Computed values

| Compound | Symmetry | Case | Method | Remark | Result |
|---|---|---|---|---|---|
| (10-10) HCoO<sub>2</sub> surface | R-3m | film thickness 4.9 Å | PET-MAD-S 1.6 (machine-learned potential) | - | surface energy γ 2.70 J/m^2 |
| Ag<sub>8</sub>P | I4/mmm | neutral V<sub>Ag</sub> (next to 11 Ag and 1 P), supercell of 27 atoms, under silver-rich conditions | HSE06 | doubtful: it includes the strain energy of another functional's geometry | defect formation energy 0.74 eV |
| Nb<sub>2</sub>Rh | I4/mcm | - | PET-MAD-S 1.6 (machine-learned potential) | - | wavenumber of the lowest-lying optical phonon at the Brillouin zone centre (negative if imaginary) 100.5 cm-1 |
| MnC6N6H8O2 | C2/m | - | rVV10 | - | largest single-site spin moment (m<sub>max</sub>) 4.293 μ_B |
| (100) Ni<sub>5</sub>Ga<sub>2</sub>Si surface | I4/mmm | film thickness 5.4 Å | HSE06 | doubtful: it includes the strain energy of another functional's geometry | surface energy γ 1.66 J/m^2 |
| AgCuHgGeSe4 | I-4 | neutral Se vacancy, 32-atom cell | HSE06 | - | theoretical maximum bandgap in the neighbourhood of the Fermi energy 0.724 eV; theoretical HOMO-LUMO gap 0.724 eV |
| (101) SrYSe<sub>2</sub>F surface | P4/nmm | film thickness 7.8 Å | optB88-vdW | doubtful: it includes the strain energy of another functional's geometry | surface energy γ 0.77 J/m^2 |
| (100) HfFeGe surface | I4/mmm | film thickness 7.5 Å | PBEsol | - | surface energy γ 2.35 J/m^2 |
| Ca<sub>3</sub>Pt<sub>7</sub>Zn<sub>2</sub> | C2/m | Al<sub>Zn</sub>, 1 out of 6 | r2SCAN+D3(BJ)-ATM | - | N(E) within ~0.4 eV of E<sub>F</sub> 0.458 states/eV per atom |
| TaAsO5 | - | (100) film, about 10 Å thick (on the ordered crystal's own axes) | PBEsol | - | cell length a 3.945 angstrom; unit-cell edge length b 6.645 angstrom; nearest-neighbor distance averaged over all atoms 1.738 angstrom; out-of-plane distance between the outermost atoms 9.626 angstrom |
| SrPdMnGe2 | I-4m2 | neutral Pd vacancy, 25-atom cell, from the pure elements | r2SCAN | - | defect formation energy 2.06 eV |
| Sb<sub>2</sub>Te<sub>5</sub> | - | neutral Sb<sub>Te</sub> (4-fold site) in a sheet, 35-atom simulation cell | r2SCAN | doubtful | net spin magnetic moment per cell 1 μ_B |
| Zn<sub>3</sub>V<sub>2</sub>O<sub>8</sub> (trizinc divanadate) | Cmce | H<sub>O</sub> (4-fold site), 1 out of 16 | PBEsol+DMFT | - | largest screened d-shell local moment in the paramagnetic phase 0.971 μ_B; maximum short-time (τ = 0) d-shell moment 1.671 μ_B |
| Mg3Ga13 | Amm2 | Al substituting for Ga (site 3 of 7), 1 in 26 | MACE-MPA-0 (machine-learned potential) | - | substitutional energy 0.14 eV |
| IrAl2 | P-62m | - | HSE06 | - | N(E) within ~0.2 eV of E<sub>F</sub> 0.184 states/eV per atom |
| CuO | P42/mmc | Ti substituting for Cu, 1 in 16 | r2SCAN+rVV10 | - | N(E) within ~0.4 eV of E<sub>F</sub> 0.243 states/eV per atom; spin polarization P close to the Fermi level -32.63 %; largest single-site spin moment (m<sub>max</sub>) 0.569 μ_B |
| half-Heusler TaCoSn | - | Hf<sub>Ta</sub>, 1 out of 8 | SOGGA | doubtful: it includes the strain energy of another functional's geometry | substitutional energy -0.22 eV |
| BaPt2Al2 | P4/nmm | (100) surface, 4.4 Å film | PBEsol+SOC | - | vacuum work function 3.12 eV |
| HfFePdAl | I-4m2 | Pb<sub>Al</sub>, 1 out of 8 | MS1 | doubtful: it includes the strain energy of another functional's geometry | substitutional energy 1.62 eV |
| (110) NiBiO<sub>4</sub> surface | I4<sub>1</sub>md | film thickness 9.5 Å | PBEsol | - | N(E) within ~0.2 eV of E<sub>F</sub> 0.270 states/eV per atom; spin polarization P close to the Fermi level -34.41 %; largest single-site spin moment (m<sub>max</sub>) 0.642 μ_B |
| HfZrTaSi<sub>6</sub> | P2 | W<sub>Ta</sub>, 1 out of 4 | HSE06 | - | N(E) within ~0.4 eV of E<sub>F</sub> 0.208 states/eV per atom |
| CsLiI2 | P4/nmm | (100) surface, 11.0 Å film | PBEsol+SOC | - | surface energy γ 0.12 J/m^2 |
| CsBr<sub>3</sub> (caesium tribromide) | Pnma | (010) surface, film thickness 13.1 Å | HISS+SOC | - | ionization potential (IP) 7.17 eV |
| Ti<sub>2</sub>NbRu<sub>6</sub>Al<sub>3</sub> | P-3m1 | neutral Al<sub>Ti</sub>, pure-element reservoirs, 36-atom supercell | MACE-MPA-0 (machine-learned potential) | - | defect formation energy 0.51 eV |